Simulation summary

CHC adsorbed on the Rh(111) surface precovered with 3.0 × 10^14 I atoms/cm² (periodic surface cell of 1.01 square nanometres) was studied in rev-vdW-DF2, where its minimum bond length from adsorbed-species carbon to surface rhodium equals 1.95 Å, its C–C bond distance in the adsorbate equals 1.40 Å and its internal C-H bond length of the adsorbate equals 1.09 Å.